At the LAK with a full core hole on r²SCAN geometries level, a random O atom in InGaZnO$_{4}$ (amorphous, quench rate = 270 K/ps) (defect-free) (remark: such values missed their lab check; a learned potential made the glass) shows a ⟨E$_{onset}$⟩ of the O K edge (mean of 32 sites, σ$_{abs}$ = 0.25 Mb, broadening 1 eV, aligned to exp. ZnO peak) of 531.85 eV, an onset energy E$_{onset}$ of the O K absorption edge at 0.25 Mb (smallest of 32 site values, 1 eV broadening, calibrated against the measured ZnO peak) of 530.57 eV, a maximum O K-edge absorption onset over 32 sites (cross-section threshold 0.25 Mb, 1 eV broadening, calibrated to the measured ZnO peak) of 532.70 eV, a site-to-site variation in the oxygen K-edge onset (1σ, 32 sites) of 0.49 eV, a mean E$_{onset}$ at the O K edge (5 sites bonded to 2 In + 1 Ga, threshold 0.25 Mb, broadening 1 eV, calibrated to expt. ZnO peak) of 531.60 eV and a mean E$_{onset}$ at the O K edge (3 sites bonded to 1 In + 2 Ga, threshold 0.25 Mb, broadening 1 eV, calibrated to expt. ZnO peak) of 532.33 eV.